We ran r2SCAN+rVV10 on CaMgW4O10 [Amm2] (remark: doubtful: it includes the strain energy of another functional's geometry) and found that its energy of formation is -2.11 eV/atom.

We ran DFT-LDA on orthorhombic Ni2Pt7 [Fmmm, #69] (remark: doubtful: it includes the strain energy of another functional's geometry) and found that its energy of formation is -0.03 eV/atom.

We ran PET-OMat-S (machine-learned potential) on rhombohedral AuGa3Zr2 [R-3m, #166] and found that its energy of formation is -0.53 eV/atom.

When rhombohedral Hg4Se3Te [R3m, #160] is calculated with r2SCAN+rVV10 (remark: doubtful: it includes the strain energy of another functional's geometry), the energy of formation is -0.19 eV/atom.

When trigonal Co2NiRuSi2 [P3m1, #156] is calculated with r²SCAN (remark: doubtful), the energy of formation is -0.33 eV/atom.

We ran SevenNet-0+D3(BJ) (machine-learned potential) on monoclinic C28Cl14O6 [P21/c, #14] and found that its energy of formation is -0.26 eV/atom.

When HfTiCl6 [Fm-3m] is calculated with r²SCAN, the energy of formation is -1.86 eV/atom.

When tetragonal In3MnNi2 [P4/mmm, #123] is calculated with GGA-PBEsol, the energy of formation is -0.01 eV/atom.